Calculated properties

formula & symmetry & case & theory & result \\
\hline
AgGaP$_4$Si$_2$ & Pc & - & r²SCAN+rVV10 & calculated density 3.82 g/cm³; decomposition energy (negative if stable) -8 meV/atom; cohesive energy (E$_{coh}$) 4.00 eV atom⁻¹ \\
Ag$_2$LiS$_3$SbSe & P2$_1$/c & - & r2SCAN meta-GGA & calculated density 4.41 g/cm³; decomposition energy (negative if stable) 45 meV/atom; cohesive energy (E$_{coh}$) 3.07 eV atom⁻¹ \\
beryllium silicon nitride & P-4m2 & - & r²SCAN+rVV10 & rigidity modulus 194 GPa; Young's modulus E 463 GPa \\
AgBaO$_2$ & P4/mmm & - & r2SCAN meta-GGA & mean atomic volume 16.7 Å3/atom \\
CsCuO & Cmcm & temperature: 300 & r²SCAN+U & phonon thermal conductivity in the c direction at 300 K from the BTE with r2SCAN+U force constants 2.21 W m-1 K-1 \\
ReTi$_2$W(1 1 0) surface & Fm-3m & - & DFT (PBEsol) & surface energy σ 2.68 J m⁻² \\
half-Heusler FeTeZr & - & - & HSE06 hybrid DFT & calculated smallest direct gap 2.54 eV; calculated energy gap including spin-orbit interaction 1.77 eV \\
Pt$_3$RhW$_2$ & C2 & - & r2SCAN meta-GGA & formation energy per atom -0.34 eV atom⁻¹ \\